According to rev-vdW-DF2, F out-diffusion at the Rh(111) surface (the most weakly bound atom of an adsorbed layer of 5.3 F atoms/nm² (3 per cell), with the others left on the surface, from its most stable site 2.15 to 4.3 Å deep to that on the surface) (remark: not checked against measurements; a host atom moved far off its site; metastable, as a structure with a displaced host atom lies lower; a lower route may have been missed) has an overall barrier (without zero-point energy) of 1.08 eV, a zero-point correction to the barrier of 0.01 eV and a rate prefactor (300 °C) of 1.7e+12 s⁻¹. According to HSE06-D3(BJ)//r2SCAN+rVV10, the ligand transfer F* + BCl3 → Cl* + BFCl2, which hands Cl to the added Zn atom (originally bonded to 5 F) on ZnF2(110) with one added ZnF2 unit (1.65 nm² cell) (remark: r2SCAN+rVV10 missed its lab check on barriers; the product has a lower form) has an overall barrier (largest rise from any state to a later one, desorption included) of 0.74 eV. According to RPBE on rescaled rev-vdW-DF2 geometries, inward transport of atomic phosphorus at the Mo3Si (110) facet terminated by silicon (1.5 P/nm², most stable surface site → most stable subsurface site within the top 2.15 Å) (remark: not checked against measurements; the saddle leads to a state with a displaced host atom) has an overall barrier (without zero-point energy) of 3.04 eV. At the HSE06-D3(BJ)//r2SCAN+rVV10 level, the reaction O-Sb(NMe2)2* + H2O → O-Sb(NMe2)(OH)* + HNMe2 (co-reactant's ligand exchange; following O-H* + Sb(NMe2)3 → O-Sb(NMe2)2* + HNMe2; the grafted Sb is bonded to one O of the surface) on OH-terminated α-cristobalite SiO2(101), 4.9 single SiOH/nm² (1.63 nm² supercell) (remark: r2SCAN+rVV10 missed its lab check on barriers; a higher saddle may lie on the way; other bonds change too; the saddle covers only a later part of the step) shows an overall barrier (largest rise from any state to a later one, desorption included) of 0.48 eV. According to HSE06-D3(BJ)//r2SCAN+rVV10, the reaction N-H* + Hf(NMe2)4 → N-Hf(NMe2)3* + HNMe2 (first ligand exchange) on amorphous Si3N4 with 4.3 NH2 and 4.3 NH per nm² (1.16 nm² supercell) (remark: r2SCAN+rVV10 missed its lab check on barriers; its edge-sharing tetrahedra may be unusually reactive; one patch of a glass that a learned potential made; the path ends above the lowest product, and the step's own rise may be far lower) has an overall barrier (largest rise from any state to a later one, desorption included) of 0.60 eV. According to ωB97M-V//r2SCAN+rVV10, the ligand transfer F* + SiCl(CH3)3 → Cl* + SiF(CH3)3, which hands Cl to a top In atom (originally bonded to 6 F) on InF3(01-12) (1.17 nm² cell) (remark: r2SCAN+rVV10 missed its lab check on barriers; a more strongly bound state lies off this path) has an overall barrier (largest rise from any state to a later one, desorption included) of 0.58 eV. According to RPBE//r2SCAN+rVV10, the etch step *AsH2 + *AsH → *As + AsH3(g) (AsH3 forming from AsH2 and a neighbouring AsH; once the site has reacted with 3 HCl) on bare GaAs(110) slab (cell area 1.35 nm²) (remark: not checked against measurements; a better way to the gas may need less; the initial surface may have a lower form) has an overall barrier (largest rise from any state to a later one, desorption included) of 1.38 eV. According to ωB97M-V//r2SCAN+rVV10, the ligand transfer F* + AlCl(CH3)2 → Cl* + AlF(CH3)2, which hands Cl to a top Ga atom (originally bonded to 3 F and 2 O) on fluorinated β-Ga2O3(010), with 11.6 F per nm² (1.37 nm² cell) (remark: r2SCAN+rVV10 missed its lab check on barriers; a higher saddle may lie on the way; a lower path may exist; a more strongly bound state lies off this path; the ligand ends on another atom; the surface is metastable, as it has a lower form) has an overall barrier (largest rise from any state to a later one, desorption included) of 1.73 eV. According to rev-vdW-DF2//r2SCAN+rVV10, the ligand transfer F* + TiCl4 → Cl* + TiFCl3, which hands Cl to a top Hf atom (originally bonded to 6 F; already with 1 Cl in place of as many F) on HfF4(100) slab (1.52 nm² supercell) (remark: r2SCAN+rVV10 missed its lab check on barriers; a lower path may exist; a more strongly bound state lies off this path; the barrier may be largely the molecule's release from another site) has an overall barrier (largest rise from any state to a later one, desorption included) of 1.01 eV. At the BEEF-vdW on rescaled rev-vdW-DF2 geometries level, S out-diffusion at the Al/Rh-terminated RhAl(110) surface (areal density 1.3 S nm⁻², outward hop from the lowest-energy site between 2.15 and 4.3 Å deep to the lowest-energy on-surface site) (remark: not checked against measurements; metastable, as a structure with a displaced host atom lies lower; the saddle leads to a state with a displaced host atom) shows an overall barrier (without zero-point energy) of 0.12 eV. At the rev-vdW-DF2 level, oxygen ingress at the (0001) face of ruthenium (6 O adatoms per cell (10.5 per nm²), the least tightly bound one going from its lowest-energy absorbed state up to 2.15 Å deep to the lowest-energy one 2.15–4.3 Å deep, the rest staying on the surface) (remark: not checked against measurements) shows an overall barrier (without zero-point energy) of 2.10 eV, a zero-point correction to the barrier of -0.03 eV and a rate prefactor (300 °C) of 8.5e+12 s⁻¹. According to HSE06-D3(BJ)//r2SCAN+rVV10, the ligand transfer F* + CCl4 → Cl* + CFCl3, which hands Cl to a top Hf atom (originally bonded to 5 F and 3 O) on fluorinated monoclinic HfO2(-111), with 18.3 F per nm² (1.31 nm² cell) (remark: r2SCAN+rVV10 missed its lab check on barriers; a lower path may exist; other bonds change too; the product has a lower form; the starting site has a lower form; the surface is metastable, as it has a lower form) has an overall barrier (largest rise from any state to a later one, desorption included) of 1.43 eV. At the HSE06-D3(BJ)//r2SCAN+rVV10 level, the ligand transfer F* + HI → I* + HF, which hands I to a top Al atom (originally bonded to 2 O and 2 F) on F-terminated α-Al2O3(0001) (10.2 F/nm²) (1.37 nm² supercell) (remark: r2SCAN+rVV10 missed its lab check on barriers; a lower path may exist; a more strongly bound state lies off this path; the starting site has a lower form) shows an overall barrier (largest rise from any state to a later one, desorption included) of 0.43 eV. At the BEEF-vdW on rescaled rev-vdW-DF2 geometries level, inward transport of atomic nitrogen at the NiAl (100) facet terminated by aluminum (N coverage 10.6 nm⁻² (7 per cell), least strongly bound atom, lowest-energy adsorption site → lowest-energy subsurface site (depth ≤ 2.15 Å), others stay on the surface) (remark: not checked against measurements) shows an overall barrier (without zero-point energy) of 6.00 eV. At the RPBE on rescaled rev-vdW-DF2 geometries level, inward diffusion of Cl into Si-terminated hexagonal MoSi2(10-11) (1.4 Cl/nm², most stable surface site → most stable subsurface site within the top 2.15 Å) (remark: not checked against measurements; a lower route may have been missed; the saddle leads to a state with a displaced host atom) shows an overall barrier (without zero-point energy) of 7.84 eV. According to r2SCAN+rVV10 on rescaled rev-vdW-DF2 geometries, indiffusion of atomic nitrogen at the nickel/silicon-terminated NiSi(010) surface (lattice parameters b < a < c, 1.7 N atoms per nm², most stable surface site → most stable site 0–2.15 Å deep) (remark: not checked against measurements; a whole plane shifted sideways, so it may depend on the slab's size) has an overall barrier (without zero-point energy) of 2.40 eV.